Q: What does DFT-r2SCAN give for cleavage on the (111) plane of NbC (Fm-3m) (cut between atomic planes 1.29 Å apart, with C outermost on one side and Nb on the other) (remark: r2SCAN probably overstates the clean faces' magnetism)?
A: The largest atomic magnetic moment (at a rigid opening of 2.6 Å) is 0.34 μB, the largest atomic magnetic moment (at a rigid opening of 3.6 Å) is 0.36 μB and the largest atomic magnetic moment (rigidly separated, far apart) is 0.37 μB.

Q: What does DFT-PBEsol give for (0001) cleavage with Ta replacing Co atoms at the fracture plane in Co (P6_3/mmc, no. 194) (4.78 Ta atoms/nm² (1 per 4 primitive surface cells), charge-neutral supercell, cleaved between atomic layers 1.98 Å apart)?
A: The largest atomic magnetic moment (at a rigid opening of 2.2 Å) is 1.80 μB and the largest atomic magnetic moment (rigidly separated, far apart) is 1.79 μB.